H-decorated As vacancy near the Al$_2$O$_3$ interface on the In-terminated InAs(001) surface, d = 2.0 Å into InAs, measured from interface 1 (Al$_2$O$_3$ on the upper, cation-terminated (001) face of InAs); r2SCAN (remark: one site in one model; one charge is only metastable; the passivant doesn't stay bonded at the defect; includes a wider rearrangement of the stack; its depth differs with its charge; the same calculation in HSE06 missed its lab check); defect transition level (+2/-2) above E$_V$ of InAs: 0.24 eV; defect transition level (-1/-2) above E$_V$ of InAs: -0.56 eV